## 4H-SiC, pair made of Si on the C site and an interstitial H atom (Si$_\text{C}$–H$_\text{i}$), 4H polytype, charge 0, spin 1/2, on the hexagonal site of C, about Cs symmetry, nucleus: C with 4 Si at 1.87 to 1.89 Å, 3.61 Å from the atom with the most spin
PBEsol on HSE06 geometries results
remark: this charge is never the stable one
isotropic ¹³C hyperfine coupling constant: 39.6 MHz
b(¹³C) (where A∥ = a + 2b): 3.55 MHz
net unpaired spin inside the atomic Voronoi polyhedron: 0.040 electrons

## diamond (C), substitutional Mg atom (Mg$_\text{C}$), charge -1, spin 1/2, about C3v symmetry, nucleus: C with 3 C at 1.48 to 1.49 Å and 1 Mg at 1.83 Å, 3.03 Å from the atom with the most spin, mean of 3 alike
HSE06 results
isotropic ¹³C hyperfine coupling constant: 6.88 MHz
b(¹³C) (where A∥ = a + 2b): 5.54 MHz
net unpaired spin inside the atomic Voronoi polyhedron: 0.041 electrons
integrated s spin density inside the atomic PAW sphere: 0.002 electrons
atomic p spin population ρ$_p$ (PAW sphere): 0.028 electrons

## β-Si3N4 [P63/m], C on N's site next to C on N's site, charge -1, spin 1/2, on the N site with 3 Si at a mean 1.73 Å and the N site with 3 Si at a mean 1.73 Å, about C3h symmetry, nucleus: C with 3 Si at 1.78 Å, part of the defect and with the most spin, mean of 2 alike
DD-PBE0 on HSE06 geometries results
remark: this charge is never the stable one
isotropic ¹³C hyperfine coupling constant: 71.4 MHz
b(¹³C) (where A∥ = a + 2b): 39.0 MHz
net unpaired spin inside the atomic Voronoi polyhedron: 0.408 electrons